Computed values

compound  case  method  remark  result
amorphous In-Ga-Zn-O (In:Ga:Zn = 2:1:1)  In atom (bonded to 5 O at 2.06 to 2.43 Å), defect-free, quenched sample 3  HSE06 on r2SCAN geometries  such values missed their lab check, which had only other elements; a learned potential made the glass  quadrupole coupling C_Q of ¹¹⁵In 242 MHz
amorphous In-Ga-Zn-O (In:Ga:Zn = 4:2:3)  In atom (bonded to 5 O; 3.25 Å from the defect) at interstitial H (charge +1; as a hydroxyl; nearest metals Zn at 2.2 Å, Zn at 2.6 Å, In at 2.6 Å, In at 2.7 Å and In at 2.8 Å)  LAK on r2SCAN geometries  such values missed their lab check, which had only other elements; a learned potential made the glass  quadrupole coupling C_Q of ¹¹⁵In 166 MHz
amorphous In-Ga-Zn oxide (In:Ga:Zn = 4:1:1)  In atom (bonded to 6 O; 3.47 Å from the defect) at interstitial H (charge -1; as a hydroxyl; nearest metals Ga at 2.4 Å, In at 2.6 Å, In at 2.7 Å, In at 2.8 Å and In at 3.2 Å)  LAK on r2SCAN geometries  such values missed their lab check, which had only other elements; a learned potential made the glass; metals trap two of the electrons, and in HSE06 such forms are almost never as stable as charge +1; includes a lasting rearrangement of the glass  quadrupole coupling C_Q of ¹¹⁵In 198 MHz
amorphous InGaZnO4 of low density (5.53 g/cm³)  In atom (bonded to 6 O at 2.08 to 2.56 Å), defect-free, quenched sample 5  r2SCAN with semicore states  such values missed their lab check, which had only other elements; a learned potential made the glass  quadrupole coupling C_Q of ¹¹⁵In -311 MHz
amorphous In-Zn oxide (In:Zn = 1:1)  In atom (bonded to 5 O; to 6 O without the defect; 3.31 Å from the defect) at interstitial H (charge +1; as a hydroxyl; nearest metals In at 2.6 Å, Zn at 2.6 Å, In at 2.7 Å, In at 2.9 Å and In at 3.0 Å)  r2SCAN meta-GGA  such values missed their lab check, which had only other elements; a learned potential made the glass; includes a lasting rearrangement of the glass  quadrupole coupling C_Q of ¹¹⁵In -151 MHz; field-gradient asymmetry η 0.28
amorphous In-Ga oxide (In:Ga = 2:1)  In atom (bonded to 5 O; 3.14 Å from the defect) at an O vacancy holding one H (charge +1; as H on metal; the missing O was bonded to 2 In and 1 Ga; nearest metals In at 1.9 Å, In at 2.1 Å, Ga at 2.6 Å, Ga at 3.1 Å and Ga at 3.3 Å)  HSE06 on r2SCAN geometries  such values missed their lab check, which had only other elements; a learned potential made the glass  quadrupole coupling C_Q of ¹¹⁵In 326 MHz
amorphous In-Ga-Zn-O (In:Ga:Zn = 10:1:1)  In atom (bonded to 5 O at 2.03 to 2.20 Å), defect-free, quenched sample 4  HSE06 on r2SCAN geometries  such values missed their lab check, which had only other elements; a learned potential made the glass  quadrupole coupling C_Q of ¹¹⁵In -202 MHz
amorphous form of In2O3  In atom (bonded to 6 O; to 5 O without the defect; 2.71 Å from the defect) at interstitial H (charge -1; as a hydroxyl; nearest metals In at 2.7 Å, In at 2.9 Å, In at 2.9 Å, In at 3.0 Å and In at 3.2 Å)  r2SCAN meta-GGA  such values missed their lab check, which had only other elements; a learned potential made the glass; the structure isn't a minimum in HSE06; it may ionize in a larger cell; metals trap two of the electrons, and in HSE06 such forms are almost never as stable as charge +1; includes a lasting rearrangement of the glass  quadrupole coupling C_Q of ¹¹⁵In 146 MHz; field-gradient asymmetry η 0.74